crystal; symmetry; method; result
wurtzite-stannite Cu2ZnSiSe4; -; DFT-r2SCAN; "rms displacement along one axis at 298 K (Cu) 0.125 Å; rms displacement along one axis at 298 K (Zn) 0.114 Å; rms displacement along one axis at 298 K (Si) 0.088 Å; rms displacement along one axis at 298 K (Se) 0.095 Å"
Sr4Ti3IrO12; P4/m; DFT-r2SCAN; "rms displacement along one axis at 298 K (Sr) 0.081 Å; rms displacement along one axis at 298 K (Ti) 0.062 Å; rms displacement along one axis at 298 K (Ir) 0.045 Å; rms displacement along one axis at 298 K (O) 0.087 Å"
La4SiO8; Pnma; DFT-r2SCAN; "rms displacement along one axis at 298 K (La) 0.073 Å; rms displacement along one axis at 298 K (Si) 0.072 Å; rms displacement along one axis at 298 K (O) 0.094 Å"
ZnPtSbO6; P-31c; DFT-r2SCAN; "rms displacement along one axis at 298 K (Zn) 0.088 Å; rms displacement along one axis at 298 K (Pt) 0.057 Å; rms displacement along one axis at 298 K (Sb) 0.064 Å; rms displacement along one axis at 298 K (O) 0.078 Å"